Simulation summary

PBEsol ΔSCF on r2SCAN geometries gives an Al atom (bonded to 3 O at 1.74 to 1.86 Å and 3 Ru at 2.60 to 2.73 Å; 2.1 Å into the amorphous Al2O3 from the electrode's outer plane) in a stack of Ru(0001)/a-Al2O3/Ru(0001) (remark: atoms' shifts narrowly missed their lab check; one small model of the interface; the stack has a lower, rebuilt form; the oxide's binding energies are probably too high) a core-level Al 2p binding energy (from the Fermi level, calibrated to one measured line) of 73.44 eV.

HSE06 ΔSCF gives the mean line of the regular Al atoms inside the amorphous Al2O3 in a stack of Al2O3 on (0001) Al0.25Ga0.75N (remark: one small model of the interface; the glass has partly ordered; includes this model's interface dipole) a core-level Al 2p binding energy (from the valence band maximum of Al0.25Ga0.75N, calibrated to one measured line) of 72.72 eV.

PBEsol ΔSCF on HSE06 geometries gives the mean line of the regular Al atoms inside the amorphous Al2O3 in a stack of orthorhombic-phase (100) Hf0.5Zr0.5O2 on top of a-Al2O3 (remark: one small model of the interface; the alloy is an ordered stand-in) a core-level Al 2p binding energy (from the valence band maximum of orthorhombic Hf0.5Zr0.5O2, calibrated to one measured line) of 72.55 eV.

PBEsol ΔSCF on r2SCAN geometries predicts that an Al atom (bonded to 5 O at 1.73 to 2.00 Å; 4.1 Å into the amorphous Al2O3 from the electrode's outer plane) in a stack of Pt(111)/a-Al2O3/Pt(111) (remark: atoms' shifts narrowly missed their lab check; one small model of the interface; the oxide's binding energies are probably too high) has a core-level Al 2p binding energy (from the Fermi level, calibrated to one measured line) of 73.30 eV.

r2SCAN ΔSCF on HSE06 geometries predicts that an Al atom (bonded to 5 O at 1.80 to 2.06 Å; 1.7 Å into the amorphous HfO2 from the SiO2/HfO2 interface nearest the channel's upper face) in a stack of aluminum-doped HfO2/SiO2 on (001) silicon (remark: atoms' shifts narrowly missed their lab check; one small model of the interface; a final state kept from drawing electrons into an empty level) has a core-level Al 2p binding energy (from the valence band maximum of Si, calibrated to one measured line) of 75.36 eV.

r2SCAN ΔSCF on HSE06 geometries predicts that the mean line of the regular Al atoms inside the amorphous Al2O3 in a stack of amorphous Al2O3 on the (001) surface of bixbyite In2O3 (remark: one small model of the interface) has a core-level Al 2p binding energy (from the valence band maximum of bixbyite In2O3, calibrated to one measured line) of 72.52 eV.

LAK ΔSCF on r2SCAN geometries predicts that an Al atom (bonded to 4 O at 1.79 to 1.82 Å; 2.7 Å into the amorphous Al2O3 from the electrode's outer plane) in a stack of amorphous Al2O3 between TiN(001) electrodes (remark: atoms' shifts narrowly missed their lab check; one small model of the interface; the stack has a lower, rebuilt form; the oxide's binding energies are probably too high) has a core-level Al 2p binding energy (from the Fermi level, calibrated to one measured line) of 76.22 eV.

PBEsol ΔSCF on r2SCAN geometries predicts that an Al atom (bonded to 5 O at 1.77 to 1.97 Å; 5.0 Å into the amorphous Al2O3 from the electrode's outer plane) in a stack of sandwich of non-crystalline Al2O3 between molybdenum (110) slabs enriched in oxygen by 6.2 atoms per nm² (remark: atoms' shifts narrowly missed their lab check; one small model of the interface; the stack has a lower, rebuilt form; the oxide's binding energies are probably too high) has a core-level Al 2p binding energy (from the Fermi level, calibrated to one measured line) of 75.72 eV.

r2SCAN ΔSCF predicts that an Al atom (bonded to 4 O at 1.77 to 1.85 Å; 3.6 Å into the amorphous Al2O3 from the electrode's outer plane) in a stack of W(110)/a-Al2O3/W(110) (remark: atoms' shifts narrowly missed their lab check; one small model of the interface; the stack has a lower, rebuilt form; the oxide's binding energies are probably too high) has a core-level Al 2p binding energy (from the Fermi level, calibrated to one measured line) of 75.70 eV.

r2SCAN ΔSCF on HSE06 geometries predicts that the mean line of the regular Al atoms inside the amorphous Al2O3 in a stack of amorphous Al2O3 on amorphous In3GaZn2O8 (remark: one small model of the interface) has a core-level Al 2p binding energy (from the valence band maximum of amorphous In3GaZn2O8, calibrated to one measured line) of 73.00 eV.

LAK ΔSCF on r2SCAN geometries gives an Al atom (bonded to 1 O at 2.01 Å and 8 Ti at 2.74 to 3.12 Å; in the electrode's outer plane) in a stack of Ti3AlC(001)–amorphous HfO2–Ti3AlC(001) junction (remark: atoms' shifts narrowly missed their lab check; one small model of the interface; the stack's own moments are left out) a core-level Al 2p binding energy (from the Fermi level, calibrated to one measured line) of 72.56 eV.

PBEsol ΔSCF on r2SCAN geometries predicts that an Al atom (bonded to 5 O at 1.78 to 1.95 Å; 3.3 Å into the amorphous Al2O3 from the electrode's outer plane) in a stack of TaN(001)/a-Al2O3/TaN(001) MIM structure with 4.8 added oxygen atoms per nm² (remark: atoms' shifts narrowly missed their lab check; one small model of the interface; the stack has a lower, rebuilt form; the oxide's binding energies are probably too high) has a core-level Al 2p binding energy (from the Fermi level, calibrated to one measured line) of 75.19 eV.